[r2SCAN+rVV10] slab model of the tetragonal HfO₂ (110) surface (P42/nmc, free-standing, 6 cation layers), indexed on a 3.6 × 3.6 × 5.2 Å cell, with 1 H2O taken up on each face per 26 Å² cell (remark: not checked against measurements; it may have no barrier to the lower form; sensitive to the arrangement of H; only metastable): effective coordination number in cation layer 1 (counted from the face with the higher vacuum level) = 6.2, effective coordination number in cation layer 2 (counted from the face with the higher vacuum level) = 7.1, effective coordination number in cation layer 3 (counted from the face with the higher vacuum level) = 6.6, effective coordination number in cation layer 4 (counted from the face with the higher vacuum level) = 6.6, effective coordination number in cation layer 5 (counted from the face with the higher vacuum level) = 6.9, effective coordination number in cation layer 6 (counted from the face with the higher vacuum level) = 6.2
[r2SCAN+rVV10] slab model of the tetragonal Hf₀.₅Zr₀.₅O₂ (100) surface (P42/nmc, free-standing, 8 cation layers), indexed on a 3.6 × 3.6 × 5.2 Å cell, Hf and Zr in alternate planes, with 1 × (O replaced by 2 F) on each face per 37 Å² cell (remark: not checked against measurements; it may have no barrier to the lower form; only metastable): effective coordination number in cation layer 1 (counted from the surface, mean of both faces) = 5.7, effective coordination number in cation layer 2 (counted from the surface, mean of both faces) = 7.0, effective coordination number in cation layer 3 (counted from the surface, mean of both faces) = 6.5, effective coordination number in cation layer 4 (counted from the surface, mean of both faces) = 6.7
[r2SCAN+rVV10] slab model of the tetragonal ZrO₂ (101) surface (P42/nmc, free-standing, 6 cation layers), indexed on a 3.6 × 3.6 × 5.2 Å cell, 1×2 cell, bare (remark: not checked against measurements): effective coordination number in cation layer 1 (counted from the surface, mean of both faces) = 5.6, effective coordination number in cation layer 2 (counted from the surface, mean of both faces) = 6.8, effective coordination number in cation layer 3 (counted from the surface, mean of both faces) = 6.7